First-principles data

Compound & Symmetry & Case & Functional & Remark & ΔE$_B$(Cl 2p) relative to Cl_S (q = +1) [eV] & Initial-state term of ΔE$_B$(Cl 2p) (reference: Cl on the S site, defect charge +1) [eV] & Final-state screening term in ΔE$_B$(Cl 2p) relative to Cl_S(q = +1) [eV] \\
\hline
2H-MoS2 & P63/mmc & Cl on S's site next to P on S's site, 2H polytype, at the measured lattice, charge 0, atom: Cl with 3 Mo at 2.46 Å, part of the defect & r2SCAN ΔSCF & such values missed their lab check, which had only other elements & -0.41 & -0.43 & 0.02 \\